PET-MAD-S 1.6 (machine-learned potential) predicts that Pb3 S4 Sn1 [C2/m, No. 12] (C2/m-ordered, unlike-pair fraction 46%) has a relative energy taking the C2/m atomic ordering with 42% unlike-species pairs as zero of -0.107 meV atom⁻¹. mBEEF predicts that Ag3 Se4 Te1 [Imma, No. 74] (remark: doubtful: it includes the strain energy of another functional's geometry) has a relative energy taking the C2/m atomic ordering with 42% unlike-species pairs as zero of -8.809 meV atom⁻¹. r2SCAN gives In3AlSb4 [C2/c] (remark: doubtful: it includes the strain energy of another functional's geometry) a relative energy taking the C2/m atomic ordering with 42% unlike-species pairs as zero of 7.282 meV atom⁻¹. MACE-MPA-0 (machine-learned potential) predicts that ordered NiSe1.5S0.5 [C2/m, No. 12] (C2/m-ordered, unlike-pair fraction 33%) (remark: doubtful: it includes the strain energy of another functional's geometry) has a relative energy taking the C2/m atomic ordering with 42% unlike-species pairs as zero of -0.889 meV atom⁻¹.